Calculated properties

We ran harmonic transition-state theory on rev-vdW-DF2 on the reaction cyclo[C(C(C)(CH2))CCHC(CH2)CHCH]* + O* → cyclo[C(C(C)(CH2))CCC(CH2)CHCH]* + OH* on Ru(10-15) (remark: this method missed its lab check on barriers; a lower minimum lies just before the saddle) and found that its log10 k_fwd (s⁻¹ per site, unit coverages) at 200 °C is -0.9, its log10 k_fwd (s⁻¹ per site, unit coverages) at 300 °C is 1.6 and its log10 k_fwd (s⁻¹ per site, unit coverages) at 400 °C is 3.4.